DFT results

otherwise hydrogen-terminated Si(110) surface, reaction Cl* + H* → HCl(g) (recombinative desorption) at two bonded surface atoms (Si-Cl and Si-H), A = 1.25 nm² per surface cell by transition-state theory on r2SCAN+rVV10 (remark: this method missed its lab check on barriers; the products lie above the transition state) => log10 k (k in s⁻¹) at 400 °C -7.1, log10 k (k in s⁻¹) at 600 °C -2.3, log10 k (k in s⁻¹) at 800 °C 0.7, log10 k (k in s⁻¹) at 1000 °C 2.8
otherwise H-terminated 4H-SiC(0001) with bilayer steps, reaction SiCl3CH3(g) → SiCl2CH3* + Cl* (dissociative adsorption) at two neighbouring atoms of a step's edge (bare C and bare C), A = 2.62 nm² per surface cell by transition-state theory on rev-vdW-DF2//r2SCAN+rVV10 (remark: r2SCAN+rVV10 missed its lab check on barriers; a spin crossing wasn't calculated; its electronic state is in doubt; the saddle may be that of another motion) => log₁₀ of the first-order rate constant for reaction from the adsorbed state, in s⁻¹, at 1100 °C 6.9
H/Si(001)-(2×1), H-covered everywhere but the reaction site, reaction I* + H* → HI(g) (recombinative desorption) at the two atoms of one dimer (Ge-I and Ge-H), A = 2.36 nm² per surface cell by transition-state theory on rev-vdW-DF2//r2SCAN+rVV10 (remark: r2SCAN+rVV10 missed its lab check on barriers; a lower path may exist; a spin crossing wasn't calculated) => log10 k (k in s⁻¹) at 400 °C -1.9, log10 k (k in s⁻¹) at 600 °C 1.8, log10 k (k in s⁻¹) at 800 °C 4.1, log10 k (k in s⁻¹) at 1000 °C 5.7
amorphous SiO$_2$ slab terminated with OH at an areal density of 4.1 nm⁻², etch step (*O)2SiF2 + HF(g) + iPrOH(g) → (*O)SiF3 + *OH + CH3(CH(CH3)(OH))(g) (HF breaking the Si-O back bond, with iPrOH as the proton's relay; once the site has reacted with 1 HF), Si site with initial bond lengths Si-F 1.57, 1.58 Å and Si-O 1.60, 1.61 Å, breaking the 1.61 Å bond, 1.45 nm² cell by transition-state theory on HSE06-D3(BJ)//r2SCAN+rVV10 with a ωB97M-V cluster correction (remark: r2SCAN+rVV10 missed its lab check on barriers; one patch of a glass that a learned potential made; one site of one small amorphous model; the products lie above the transition state; the surface is metastable, as it has a lower form) => base-10 logarithm of the first-order rate constant in s⁻¹ for reaction of the adsorbed reactant at 25 °C 5.0, base-10 logarithm of the first-order rate constant in s⁻¹ for reaction of the adsorbed reactant at 250 °C 8.4, base-10 logarithm of the first-order rate constant in s⁻¹ for reaction of the adsorbed reactant at 600 °C 10.3